Calculated properties

Within r²SCAN+rVV10, (Ga, Sb) co-doped TiO2 in the α-PbO2 structure (1 Ga and 1 Sb on Ti sites per 8 f.u.) (lowest arrangement found, stress-free, space group C2) (remark: not checked against measurements; the α-PbO2-type cell's phonons weren't tested) is found to have a mean Ga–X distance (X = bonded atom) of 1.978 Å, a Ga-site ECoN of 5.7, a mean Ti–X distance (X = bonded atom) of 1.945 Å, a Ti-site ECoN of 5.6, a mean Sb–X distance (X = bonded atom) of 1.979 Å and a Sb-site ECoN of 6. a 180° ferroelectric domain wall lying in the (10-10) plane of wurtzite GaN (the zigzag inversion boundary IDB*, at -1% biaxial strain across the polar axis) was studied in r²SCAN+rVV10, where its d_mean(Ga) inside a domain equals 1.934 Å, its Ga mean bond length (domain wall) equals 1.927 Å and its avg. Ga bond length, DW migration TS equals 1.919 Å. Within r²SCAN+rVV10, α-PbO2-type TiO2 with 4 Ga for Ti and 2 O vacancies in 8 formula units (lowest arrangement found, stress-free, space group P-1) (remark: not checked against measurements; the α-PbO2-type cell is probably only metastable; the α-PbO2-type cell is partly reconstructed; the α-PbO2-type cell's phonons weren't tested) is found to have a mean Ga–X distance (X = bonded atom) of 1.906 Å, a Ga-site ECoN of 4.6, a mean Ti–X distance (X = bonded atom) of 1.946 Å and a Ti-site ECoN of 5.7. a 180° ferroelectric domain wall lying in the (10-10) plane of wurtzite Al0.083Ga0.917N (the zigzag inversion boundary IDB*, one random arrangement of 216 sites) was studied in r²SCAN+rVV10, where its d_mean(Ga) inside a domain equals 1.944 Å, its d_mean(Al) inside a domain equals 1.893 Å, its Ga mean bond length (domain wall) equals 1.938 Å and its Al mean bond length (domain wall) equals 1.888 Å. a rutile cell of 8 TiO2 formula units with substitution of 1 Ga for Ti and 1 Cl for O (lowest arrangement found, stress-free, space group Cm) was studied in r²SCAN+rVV10 (remark: not checked against measurements), where its mean Ga–X distance (X = bonded atom) equals 1.979 Å, its min. Ga bond length equals 1.904 Å, its Ga-site ECoN equals 5.4, its greatest distance of any Ga atom from its ideal site equals 0.22 Å, its mean Ti–X distance (X = bonded atom) equals 1.935 Å and its min. Ti bond length equals 1.793 Å.